amorphous ternary oxide containing indium and zinc in a mole ratio of 1 to 1, Zn atom (bonded to 4 O; 3.18 Å from the defect) at interstitial H (charge -1; as a hydroxyl; nearest metals Zn at 2.5 Å, Zn at 2.6 Å, Zn at 2.7 Å, In at 2.9 Å and Zn at 3.2 Å) / DFT-r2SCAN (remark: not checked against measurements; a learned potential made the glass; it may ionize in a larger cell; metals trap two of the electrons, and in HSE06 such forms are almost never as stable as charge +1; without the cell's charged background, about 0.2 eV higher per unit of positive charge; with the core hole its sign may differ) / initial-state Zn 1s binding-energy shift (relative to its element's mean in the defect-free film) 0.13 eV / initial-state Zn 1s binding-energy shift (relative to the same atom without the defect) 0.05 eV
amorphous ternary oxide containing indium and zinc in a mole ratio of 1 to 5, Zn atom (bonded to 5 O; 3.38 Å from the defect) at an O vacancy (charge 0; the missing O was bonded to 2 In and 2 Zn; nearest metals In at 1.5 Å, Zn at 2.0 Å, In at 2.5 Å, Zn at 2.5 Å and Zn at 3.3 Å) / DFT-r2SCAN (remark: not checked against measurements; a learned potential made the glass; includes a lasting rearrangement of the glass; with the core hole its sign may differ) / initial-state Zn 1s binding-energy shift (relative to its element's mean in the defect-free film) -0.55 eV / initial-state Zn 1s binding-energy shift (relative to the same atom without the defect) -0.01 eV